Simulation summary

At the optB88-vdW//rev-vdW-DF2 level, the reaction SiF3* → SiF2* + F* on Si-terminated PtSi(011) (axes b < a < c) (remark: the same calculation in rev-vdW-DF2 missed its lab check) shows an activation energy (Ea) relative to the adsorbed reactant state of 0.68 eV.

At the DD-r2SCAN level, a substitutional gold impurity next to a substitutional indium impurity in Si (silicon) (net spin 1 μB at charge +1 and 2 μB at charge 0) (remark: the spin is unsure) shows a (0/1+) CTL above the VBM of 0.19 eV and a (0/1+) CTL below the CBM of 0.95 eV.

At the ωB97M-V without VV10//ωB97X-D3(BJ) level, gaseous Al(O)H (name: hydridooxoaluminium) shows an electric dipole moment of 5.00 D.

According to LAK on r2SCAN geometries, an O atom (neighbours Ga at 1.85 Å (which has 3 O), Ga at 1.87 Å (4 O), In at 2.45 Å (5 O); 2.32 Å from the defect) at an O vacancy holding one H (charge 0; as H on metal; the missing O was bonded to 3 In and 1 Ga; nearest metals In at 1.8 Å, In at 2.4 Å, Ga at 2.5 Å, In at 3.5 Å and In at 3.6 Å) in a-InGaZnO (In:Ga:Zn = 2:1:1) (remark: not checked against measurements; a learned potential made the glass; this form is never the stable one in HSE06) has a ¹⁷O isotropic hfcc of -37.2 MHz, a principal ¹⁷O hyperfine coupling constant of smallest magnitude of -22.7 MHz, a principal ¹⁷O HFCC (middle in magnitude) of -23.4 MHz and a ¹⁷O hyperfine principal value (largest in magnitude) of -65.6 MHz.

At the RPBE//rev-vdW-DF2 level, the reaction N(CH3)2* → CH3NCH2* + H* on Si-terminated HfSi(210) (axes b < c < a) shows an activation energy (Ea) relative to the adsorbed reactant state of 1.19 eV.

At the CCSD(T)//ωB97X-D3(BJ) level, the gas-phase oxidative addition Pt(CH3)2 + Si2H6 → Pt(SiH3)2(CH3)2 (remark: the same calculation in ωB97M-V missed its lab check on transition metals' reaction enthalpies; a species has a lower, rearranged form) shows a H(products) − H(reactants) at 298 K of -160.9 kJ/mol.

At the r2SCAN-D4//ωB97X-D3(BJ) level, gaseous AlMe(NCO) (name: (isocyanato)(methyl)aluminium) (remark: not checked against measurements) shows an ionization energy without geometry relaxation of 7.79 eV, an adiabatic IE of 6.96 eV, an EA_vert of 0.98 eV, an adiabatic electron affinity EA_ad of 1.34 eV and a vertical detachment energy of the anion of 1.69 eV.

According to DFT-PBEsol, Mg-doped wurtzite ZnO with Mg on 66.7% of cation sites ((0001) film at +2% biaxial strain, one quasi-random Mg32Zn16O48 cell, uniform polarization reversal through the layered hexagonal structure) (remark: the same calculation in r2SCAN+rVV10 missed its lab check; real films switch at far lower fields) has an intrinsic coercive field from the maximum slope of the switching path, forward of 6.9 MV/cm and an Ec (intrinsic, max. path slope, backward) of 7.0 MV/cm.

At the r2SCAN ΔSCF on r2SCAN+rVV10 geometries level, a Hf atom (in C6H19AlHfN3O2; bonded to O and 3 N) of the adsorbed product of the step Al-O-H* + Hf(NMe2)4 → Al-O-Hf(NMe2)3* + HNMe2 (earlier: AlMe3 monomer binds at O-H and loses Me as CH4, then H2O replaces the grafted group's Me with OH, releasing CH4 (twice)) on silanol-terminated SiO2 (α-cristobalite, (101) face) with 4.9 single ≡Si–OH sites per nm² (coverage 0.61 per nm²) (remark: not checked against measurements; the product may have lower forms; less sure for a transition metal in a compound) shows a Hf 4f7/2 core-level binding energy shift relative to hafnium bonded to 4 nitrogen atoms in gas-phase tetrakis(dimethylamido)hafnium of 0.63 eV, an initial-state part of the Hf 4f7/2 shift (relative to Hf bonded to 4 N in gaseous Hf(NMe2)4) of 1.00 eV and a final-state (screening) part of the Hf 4f7/2 shift (relative to Hf bonded to 4 N in gaseous Hf(NMe2)4) of -0.37 eV.

According to ωB97M-V//PBE0-D3(BJ), the gas-phase reaction Ir(MeCp)(C2H4)2 → Ir(C2H4)2 + MeCp (remark: not checked against measurements) has a BDE_298 of 347.5 kJ/mol, a reaction Gibbs free energy at 298 K and 1 bar of 286 kJ/mol, a reaction Gibbs free energy at 500 K and 1 bar of 243 kJ/mol and a reaction Gibbs free energy at 700 K and 1 bar of 200 kJ/mol.

According to DFT-PBEsol, interstitial O in an Ru(0001)-electroded amorphous SiO2 stack with an areal O excess of 1.1 nm⁻² (1.1 Å from the electrode's outer plane at interface 2, 10.5×10¹³ per cm²) (remark: one site in one model; not checked against measurements) has a formation energy at the Fermi energy of the electrode, using the O2 molecule as the chemical potential reference of -3.09 eV.

At the optB88-vdW//rev-vdW-DF2 level, the reaction CuI* + Al* → AlI* + Cu* on Al-terminated θ-CuAl2(001) (remark: this method puts whole depositions too far uphill; the surface itself rearranges) shows a reaction energy at infinite separation of the adsorbed species of 0.41 eV.